Computed values

- Ag4SrAs2 in #166: GGA-PBE calculated E_gap 0.00 eV